{"compound": "CaCl6Mn", "space_group": "#5", "system": "2D sheet, 2 layers", "method": "rVV10", "ionization potential (IP) [eV]": 7.83}
{"compound": "HfSTe", "space_group": "#156", "system": "2D sheet, 2 layers", "method": "r²SCAN", "ionization potential (IP) [eV]": 4.80}
{"compound": "INbSe", "space_group": "#216", "system": "(110) slab, 9.4 Å film", "method": "r²SCAN+SOC", "ionization potential (IP) [eV]": 4.93}
{"compound": "OS2Yb2", "space_group": "#14", "system": "(010) slab, 10.0 Å film", "method": "GGA-PBEsol", "remark": "4f levels left out", "ionization potential (IP) [eV]": 5.81}